DFT results

crystal	symmetry	theory	CIELAB lightness L*	CIELAB a* (+ red, − green)	b* (CIELAB color)	chroma C*
Zr6RhPt	I4/mmm	r²SCAN	84	1	8	8
rhombohedral AgPd₈Y₃	R3m	r²SCAN	80	-4	1	4
tetragonal PPt₃Sr	P4mm	r²SCAN	79	-1	3	3
Y3Mg2Au3Cd	Amm2	r²SCAN	83	-4	6	7
orthorhombic LaRuSn₂	Cmcm	r²SCAN	70	2	2	3
tetragonal N₄ZnZr₈	I4/m	r²SCAN	76	2	5	5
rhombohedral Mg₂SSb	R3̄m	r²SCAN	74	-1	16	16
orthorhombic Ag₅Al₆Y₃	Immm	r²SCAN	81	1	6	6
ZrAu4In	Cmmm	r²SCAN	79	-3	2	4
Y2Zn3Ga	Pmm2	r²SCAN	74	6	13	14
orthorhombic AgPdZn₄	Cmmm	r²SCAN	87	1	17	17
tetragonal Sc₄SrZn₅	P4/mmm	r²SCAN	76	0.00	1	1
Ca3Ir4Si4	I-43m	r²SCAN	66	6	0.00	6
cubic Ru₂TaZr	Fm3̄m	r²SCAN	76	-1	-2	3
rhombohedral Ag₄EuSb₂	R3̄m	r²SCAN	75	0.00	4	4
monoclinic CuNi₄Si	C2/m	r²SCAN	80	3	6	6
orthorhombic BaIn₃Ni₂	Cmcm	r²SCAN	75	1	-1	2
monoclinic AsS₃Si₂Y₆	C2/m	r²SCAN	64	2	2	3
cubic AlLa₆Mg₂₂	Fm3̄m	r²SCAN	87	-1	7	7
tetragonal GaNi₃Sn₄Y₂	P4̄m2	r²SCAN	76	2	4	4
orthorhombic CoPt₂S₄	Imma	r²SCAN	77	-2	6	7
cubic Cu₄HfPt	F4̄3m	r²SCAN	77	-11	-5	12
cubic BaCaGaIn	F4̄3m	r²SCAN	82	2	-3	4
Rh10BP4	R-3m	r²SCAN	76	1	-1	2
monoclinic Au₆PtSc₂	C2/m	r²SCAN	76	-1	3	3
LaIrGeN	P4/nmm	r²SCAN	63	-1	-6	6
Sc4RuPt2	R-3m	r²SCAN	75	3	6	7
hexagonal Hf₆In₂Rh	P6̄2m	r²SCAN	76	-1	2	2
rhombohedral EuNpO₄	R3̄m	r²SCAN+U	54	5	2	5
cubic GaMn₂W	Fm3̄m	r²SCAN	74	1	-2	3
hexagonal Al₁₂Cu₇Mg₂	P6̄	r²SCAN	88	2	-2	3
monoclinic MoN₆Zr₅	C2/m	r²SCAN	88	-1	4	4